Computed values

1. GeK2Li2S4 (C222): hybrid DFT (HSE06) calculated min. direct gap 3.45 eV, mass per unit volume 2.37 g/cm^3, energy above the convex hull of competing phases 28 meV atom⁻¹
2. MnNiS2 (P-3m1): DFT (r2SCAN) mass per unit volume 4.54 g/cm^3, cohesive energy 4.10 eV atom⁻¹
3. BaLiP (P6_3/mmc): hybrid DFT (HSE06) calculated min. direct gap 1.69 eV
4. BaCrF4 (C2/m): r2SCAN+U mass per unit volume 4.59 g/cm^3
5. F6KNiRb2 (I4/mmm): r2SCAN+U ΔHf -2.65 eV atom⁻¹
6. Mn2Se4Zr (Cmmm): DFT (r2SCAN) ΔHf -1.17 eV atom⁻¹
7. FeINaO6 (C2): r2SCAN+U calculated min. direct gap 0.76 eV
8. ZrTiB4 (Pmmm): DFT (r2SCAN) ΔHf -1.05 eV atom⁻¹
9. CrO4Tl2 (Fddd): DFT-PBE calculated energy band gap 2.05 eV
10. Lu2O2Se (P-3m1): hybrid DFT (HSE06) calculated min. direct gap 3.17 eV
11. EuHg2 (P6/mmm): DFT (r2SCAN) mass per unit volume 11.53 g/cm^3, energy above the convex hull of competing phases -29 meV atom⁻¹, cohesive energy 1.59 eV atom⁻¹, density of states at the Fermi energy 0.77 per eV per atom
12. Th3Ge2 (P4/mbm): DFT-PBE mass per unit volume 10.51 g/cm^3, energy above the convex hull of competing phases -36 meV atom⁻¹, cohesive energy 5.96 eV atom⁻¹, density of states at the Fermi energy 0.92 per eV per atom; vs measured: density = 10.48 g/cm³ (tetragonal)
13. Ba4In2O11Ti2 (Fmm2): hybrid DFT (HSE06) average volume per atom 15.1 Å3/atom
14. IrPSr (P2_13): DFT (r2SCAN) net magnetic moment μ 0.00 μB per atom
15. RbNiCrF6 (Imma): r2SCAN+U+rVV10 ΔHf -2.84 eV atom⁻¹
16. Be3N2 (P63/mmc): DFT-PBE mass per unit volume 2.66 g/cm^3, cohesive energy 5.38 eV atom⁻¹; vs measured: density = 2.71 g/cm³ (β, hexagonal, theoretical density)